We ran r2SCAN molecular dynamics on the recoil ejection of HfS from the surface of S-substituted monoclinic HfO₂(1̄11) (3.1 S/nm² on O sites, starting from the bare surface) (kick along the outward normal to the group HfS as a whole with ligands that it shared with its neighbours, which has 4 Hf-O, 1 Hf-S and 1 S-Hf bonds to the surface and whose Hf lies 1.48 Å below the highest atom, 1.31 nm² cell at 0 K, one trajectory after a recoil of 17.27 eV) (remark: may be off, as the trajectory didn't conserve energy well) and found that its gain in potential energy (at 14.43 fs) is 1.88 eV, its gain in potential energy (at 29.12 fs) is 3.97 eV, its gain in potential energy (at 42.4 fs) is 5.74 eV, its gain in potential energy (at 60.1 fs) is 7.99 eV, its gain in potential energy (at 80.83 fs) is 9.75 eV and its gain in potential energy (at 107.83 fs) is 11.11 eV.
When one impact of a neutral 25 eV Ar atom on OH-terminated Si(111) (incident along the normal, aimed at a point 0.1 Å from the highest Si atom, on a line that passes 0.70 Å from H 2.1 Å above the top and 0.18 Å from O 1.7 Å above the top, slab at 0 K, depths below the host's highest atom, negative above it) is calculated with r2SCAN molecular dynamics (remark: one trajectory, not a mean), the gain in potential energy (at 82.7 fs) is 13.81 eV, the gain in potential energy (at 123.3 fs) is 15.80 eV, the gain in potential energy (at 164 fs) is 13.12 eV, the gain in potential energy (at 205.1 fs) is 12.40 eV, the gain in potential energy (at 245.4 fs) is 11.94 eV and the gain in potential energy (at 286.1 fs) is 10.84 eV.